Calculated properties

At the HSE06 level, NaTiAlTaO6 (R3) shows a calculated VBM–CBM gap of 2.16 eV.

At the BEEF-vdW level, a V_F⁰ center (site 1 of 3) in AgCu4F8 (C2/m) (26-atom cell, from the pure elements) (remark: doubtful: it includes the strain energy of another functional's geometry) shows a defect formation energy of 2.91 eV.

According to PBEsol, the (101) face of YMn2Ga4 (I4/mmm) (12.1 Å film) has an electronic density of states near the Fermi level (within about 0.2 eV) of 0.671 states/eV per atom, a spin polarization near EF of -21.98 % and a largest single-site spin moment (m_max) of 3.159 μB.

At the HSE06 level, the (110) surface of Ti5Zn4Al (P4/mmm) (7.9 Å film) shows a work function φ of 3.76 eV.

According to SevenNet-0 (machine-learned potential), the (11-20) face of Y2InP (R-3m) (7.7 Å film) has a specific surface energy of 0.95 J m⁻².

At the HISS level, S substituting for Se (site 2 of 4) in GaPSe4 (P-1) (1 in 24) shows a calculated maximum gap around the Fermi energy of 2.147 eV and a calculated gap between the highest occupied and lowest unoccupied levels of 2.147 eV.

At the r²SCAN level, a neutral P vacancy (site 1 of 2) in KNaMg2P2 (P4mm) (24-atom cell) (remark: doubtful) shows a net spin magnetic moment per cell of 1 μB.

When PrCo2B2 (I4/mmm) is measured, the saturation moment per atom is 0.6 μB. According to HSE06, PrCo2B2 (I4/mmm) has a net magnetization of 0.37 μB per atom.